{"formula": "clean Co(0001)", "case": "surface Co atom (bonded to 9 Co, and to O of the adsorbate; 0.2 Å above the adsorbate-free surface's top heavy atom) beside intact adsorbed BuOH, adsorption density 1.19 nm⁻²", "xc": "r2SCAN+rVV10", "shortest bond length Co-Co [Å]": 2.48, "longest bond length Co-Co [Å]": 2.50, "bond length Co-O (to the adsorbate) [Å]": 2.12}